Computed values

Within DSH, 21R-SiC (space group R3m, No. 160) (+2.4% uniaxial strain along [1-100]) is found to have a theoretical electronic band gap of 2.8 eV. As measured, unstrained SiC (21R, R3m) has a band gap of 2.85 eV (indirect, exciton energy gap (exciton binding energy not added), low temperature, optical absorption and luminescence). Ta2WGeSi5 (space group C2, No. 5) was studied in PBEsol, where its min. optical phonon freq. at Γ (imag. as negative) equals 116.3 cm-1, its electron-phonon coupling strength λ equals 0.285 and its mean free path of electrons at 300 K equals 10.06 nm.